A Ga substitutional on In (Ga_In) in CaZnIn (Pnma) (on 1 of 8 sublattice sites) was studied in r2SCAN, where its a-axis lattice constant equals 7.432 angstrom, its length of lattice vector b equals 4.654 angstrom, its unit-cell edge length c equals 8.076 angstrom, its mean dopant–neighbour distance over the 10 closest atoms equals 3.034 angstrom and its volume change per atom equals -1.505 %.

A Si substitutional on P (Si_P) (site 3 of 3) in B5P3AsSb (R3m) (on 1 of 12 sublattice sites) was studied in r2SCAN, where its a-axis lattice constant equals 3.344 angstrom, its unit-cell edge length c equals 41.33 angstrom, its mean dopant–neighbour distance over the 4 closest atoms equals 2.042 angstrom and its volume change per atom equals 0.212 %.

Ba2IrCuO6 (Fm-3m) was studied in r2SCAN, where its a-axis lattice constant equals 8.066 angstrom.

Mo substituting for Ta in TaFeAs (Pnma) (1 in 8) was studied in r2SCAN, where its a-axis lattice constant equals 6.238 angstrom, its length of lattice vector b equals 3.723 angstrom, its unit-cell edge length c equals 7.026 angstrom, its mean dopant–neighbour distance over the 11 closest atoms equals 2.761 angstrom and its volume change per atom equals -0.475 %.

La3Co2Ni4 (C2/m) was studied in r2SCAN, where its a-axis lattice constant equals 10.76 angstrom, its length of lattice vector b equals 3.977 angstrom and its unit-cell edge length c equals 8.025 angstrom.

Within r2SCAN, Si substituting for Ga in Sc6InGa (P4/mmm) (1 in 4) is found to have an a-axis lattice constant of 4.456 angstrom, a unit-cell edge length c of 8.826 angstrom, a mean dopant–neighbour distance over the 12 closest atoms of 3.041 angstrom and a volume change per atom of -0.683 %.

A Ge substitutional on Co (Ge_Co) in Co2ZrSi2 (I4/mmm) (on 1 of 10 sublattice sites) was studied in r2SCAN, where its a-axis lattice constant equals 3.719 angstrom, its unit-cell edge length c equals 9.756 angstrom, its mean dopant–neighbour distance over the 4 closest atoms equals 2.397 angstrom and its volume change per atom equals 1.606 %.

Within r2SCAN, Mg3Cd4S4Se3 (P1) is found to have an a-axis lattice constant of 4.174 angstrom, a length of lattice vector b of 9.288 angstrom and a unit-cell edge length c of 10.22 angstrom.

A Co substitutional on Ni (Co_Ni) in Pd3Ni3In14 (R3m) (on 1 of 6 sublattice sites) was studied in r2SCAN, where its a-axis lattice constant equals 13.21 angstrom, its unit-cell edge length c equals 8.092 angstrom, its mean dopant–neighbour distance over the 9 closest atoms equals 2.697 angstrom and its volume change per atom equals -0.090 %.

Sn substituting for Si (next to 3 Pt and 6 Zr) in ZrPtSi (P31m) (1 in 9) was studied in PBEsol, where its a-axis lattice constant equals 6.613 angstrom, its unit-cell edge length c equals 3.916 angstrom, its mean dopant–neighbour distance over the 9 closest atoms equals 2.794 angstrom and its volume change per atom equals 2.182 %.

A Bi substitutional on Sn (Bi_Sn) (site 3 of 3) in Sr2MgPt2Sn3 (Cm) (on 1 of 12 sublattice sites) was studied in r2SCAN, where its a-axis lattice constant equals 11.61 angstrom, its length of lattice vector b equals 4.441 angstrom, its unit-cell edge length c equals 7.686 angstrom, its mean dopant–neighbour distance over the 3 closest atoms equals 2.902 angstrom and its volume change per atom equals 0.692 %.

Li substituting for Al (site 2 of 2) in Al4Zr2C5 (C2/m) (1 in 12) was studied in r2SCAN, where its a-axis lattice constant equals 5.808 angstrom, its length of lattice vector b equals 3.353 angstrom, its unit-cell edge length c equals 13.82 angstrom, its mean dopant–neighbour distance over the 4 closest atoms equals 2.205 angstrom and its volume change per atom equals 0.724 %.